We ran r2SCAN on orthorhombic RaCl₂·H₂O [Pnma] and found that its E_form is -2.0 eV atom⁻¹.
When Cu3TiO4 [P21/c] is calculated with r²SCAN+U, the E_form is -1.6 eV atom⁻¹.
When tetragonal Rb₂TeBr₂Cl₄ [I4/m] is calculated with r²SCAN+rVV10, the E_form is -1.4 eV atom⁻¹.
We ran r2SCAN on tetragonal BaMgGaSn₂ [I-4m2] and found that its E_form is -0.5 eV atom⁻¹.
We ran r²SCAN+rVV10 on triclinic C₉H₁₁AlO₂S [P-1] and found that its E_form is -0.3 eV atom⁻¹.
We ran r2SCAN on TiMoAuAl [Pmmm] and found that its E_form is -0.4 eV atom⁻¹.
When tetragonal Y₂Au₃GaAl₄ [P-4m2] is calculated with r2SCAN, the E_form is -0.7 eV atom⁻¹.
When Y3SbS [Cmcm] is calculated with r²SCAN+rVV10, the E_form is -1.5 eV atom⁻¹.
We ran r2SCAN on orthorhombic Ta₆W₅Ga [Immm] and found that its E_form is -0.1 eV atom⁻¹.
When tetragonal YbPdF₄ [I4/mcm] is calculated with r2SCAN, the E_form is -3.0 eV atom⁻¹.
When rhombohedral KCr(CO₃)₂ [R-3] is calculated with r²SCAN+U, the E_form is -1.9 eV atom⁻¹.
When monoclinic YAgSn₂Se₄ [P2/m] is calculated with r²SCAN+rVV10, the E_form is -0.9 eV atom⁻¹.